Formula, Space group, Theory, Formation energy per atom [eV per atom]
GeAsTe, Pnna, r²SCAN+rVV10, 0.0
VCuZn, Cmme, DFT-r2SCAN, 0.0